orthorhombic Ag2AuMg3Y3 (Amm2, orthorhombic) by GGA-PBEsol (remark: doubtful: the cell and its end members may not have kept one structure) → mixing energy relative to YAgMg and YAuMg in the P-62m structure 0.501 meV per atom